Al$_{3}$Sc (Pm-3m, no. 221), free-standing (111) slab, 3.07 nm thick,, 13 layers of atoms, upper face decorated with ordered oxygen adatoms (3.5 nm⁻²), J ∥ [1-21], T = 300 K by r2SCAN (remark: not checked against measurements) => ballistic conductance per unit width G/W 14.2 G₀/nm, Sharvin conductance per unit area 0.359 ×10¹⁵ S/m², ratio of ballistic conductance per cross-sectional area to that of the bulk 0.639, conductivity relative to bulk at the same constant relaxation time 0.424, ballistic conductance ratio G/G$_{clean}$ (same crystallographic direction) 0.982
Nb$_{3}$Al (Pm-3n, no. 223), free-standing (100) slab, 1.5 nm thick,, 11 atomic layers thick, two Al/Nb-terminated surfaces, T = 300 K, current parallel to the more resistive in-plane <100> axis by r2SCAN (remark: not checked against measurements; magnetic here, unlike the bulk, perhaps spuriously; functionals differ widely on its moments) => ballistic conductance per unit width G/W 7.05 G₀/nm, Sharvin conductance per unit area 0.365 ×10¹⁵ S/m², ratio of ballistic conductance per cross-sectional area to that of the bulk 0.379, conductivity relative to bulk at the same constant relaxation time 0.198, G↑/(G↑ + G↓) in the ballistic limit (↑ = majority spin) 49 %
OsSi (Pm-3m, no. 221), free-standing (100) slab, 1.91 nm thick,, 13 atomic planes, both outermost planes Si, [011] transport at 300 K by PBEsol on rescaled r2SCAN geometries (remark: not checked against measurements; functionals differ widely on its moments) => ballistic conductance per unit width G/W 15.1 G₀/nm, Sharvin conductance per unit area 0.612 ×10¹⁵ S/m², ratio of ballistic conductance per cross-sectional area to that of the bulk 1.30, conductivity relative to bulk at the same constant relaxation time 0.794
Ru$_{2}$Si (Pnma, no. 62), free-standing (010) slab, 0.8 nm thick,, 4-layer slab at 300 K, current in the [100] direction by PBEsol + non-self-consistent spin-orbit coupling on rescaled r2SCAN geometries (remark: not checked against measurements) => ballistic conductance per unit width G/W 3.24 G₀/nm, Sharvin conductance per unit area 0.315 ×10¹⁵ S/m², ratio of ballistic conductance per cross-sectional area to that of the bulk 0.641, conductivity relative to bulk at the same constant relaxation time 0.453
TaSi$_{2}$ (P6$_{2}$22, no. 180), free-standing (0001) slab, 0.66 nm thick,, 3-layer slab at 300 K, current in the [10-10] direction by RPBE on rescaled r2SCAN geometries (remark: not checked against measurements) => ballistic conductance per unit width G/W 6.49 G₀/nm, Sharvin conductance per unit area 0.760 ×10¹⁵ S/m², ratio of ballistic conductance per cross-sectional area to that of the bulk 2.15, conductivity relative to bulk at the same constant relaxation time 1.74
ZrSi$_{2}$ (Cmcm, no. 63), free-standing (110) slab, 0.84 nm thick,, [1-10] transport at 300 K, 14-atomic-layer slab with two Si-terminated surfaces, each cleaved 0.37 Å above the underlying Si layer by RPBE on rescaled r2SCAN geometries (remark: not checked against measurements) => ballistic Landauer conductance per unit width at μ − E$_{F}$ = -0.2 eV 3.46 G₀/nm, ballistic Landauer conductance per unit width at μ − E$_{F}$ = -0.1 eV 3.30 G₀/nm, ballistic Landauer conductance per unit width at μ − E$_{F}$ = +0.1 eV 2.40 G₀/nm, ballistic Landauer conductance per unit width at μ − E$_{F}$ = +0.2 eV 2.31 G₀/nm
Ni (Fm-3m), free-standing 1.4 nm thick (111) film, 7 atomic layers, 300 K, current along [10-1] by r2SCAN on rescaled PBEsol geometries (remark: not checked against measurements) => ballistic conductance per unit width G/W 26.9 G₀/nm, Sharvin conductance per unit area 1.48 ×10¹⁵ S/m², ratio of ballistic conductance per cross-sectional area to that of the bulk 0.874, conductivity relative to bulk at the same constant relaxation time 0.920, G↑/(G↑ + G↓) in the ballistic limit (↑ = majority spin) 39 %
TiSi2 (Fddd), free-standing 1.24 nm thick (111) film, with a the shortest axis and c the longest, 20 atomic layers, both faces Si-terminated and cut 0.28 Å above the next Si layer, with 4.4 N atoms/nm² adsorbed in an ordered layer on the top face, 300 K, current along [10-1] by r2SCAN (remark: not checked against measurements) => ballistic Landauer conductance per unit width at μ − E$_{F}$ = -0.2 eV 6.19 G₀/nm, ballistic Landauer conductance per unit width at μ − E$_{F}$ = -0.1 eV 6.35 G₀/nm, ballistic Landauer conductance per unit width at μ − E$_{F}$ = +0.1 eV 5.07 G₀/nm, ballistic Landauer conductance per unit width at μ − E$_{F}$ = +0.2 eV 4.83 G₀/nm